Simulation summary

We ran r²SCAN+U on monoclinic CuCo6O7 [C2/m] and found that its site magnetic moment (max.) is 2.58 μ_B, its net magnetization is 0.00 T and its E(lowest non-FM order) − E(FM) is -60.3 meV per magnetic atom. We ran r²SCAN+U on monoclinic KBiFe2O5 and found that its site magnetic moment (max.) is 3.68 μ_B, its net magnetization is 0.00 T and its E(lowest non-FM order) − E(FM) is -263 meV per magnetic atom. We ran DFT (PBE) on tetragonal Cs4ZrSe4 [I-42m] and found that its ΔHf is -1.29 eV per atom. We ran r2SCAN meta-GGA on cubic NaCaSb [F-43m] and found that its theoretical bandgap energy is 1.94 eV. When CaC2O4Cl2 [Fdd2] is calculated with DFT (PBE), the theoretical bandgap energy is 4.78 eV. When monoclinic Li2MnVO4 [Pc] is calculated with r²SCAN+U, the ρ is 4.15 g/cm3 and the formation energy ΔEcp relative to the most competing phases is 43 meV/atom. We ran DFT (PBE) on ErVB4 [Cmmm] and found that its ρ is 7.34 g/cm3, its formation energy ΔEcp relative to the most competing phases is -38 meV/atom and its DOS at the Fermi level is 0.19 per eV per atom. We ran r²SCAN+rVV10 on BeSiTe3 [Pcca] and found that its ΔHf is -0.19 eV per atom. When hexagonal ZnHfN2 [P6_3mc] is calculated with r2SCAN meta-GGA, the theoretical bandgap energy is 2.43 eV. When α-AlAsO4 is calculated with r2SCAN meta-GGA, the shear modulus μ is 27 GPa and the tensile modulus is 65 GPa. When tetragonal Li3Mn2Fe3O8 [P-42m] is calculated with r2SCAN meta-GGA, the ρ is 4.82 g/cm3, the E_coh per atom is 4.88 eV per atom and the DOS at the Fermi level is 0.332 per eV per atom. When tetragonal Cs3Sr2Cl7 [I4/mmm] is calculated with r²SCAN0, the ΔHf is -2.60 eV per atom.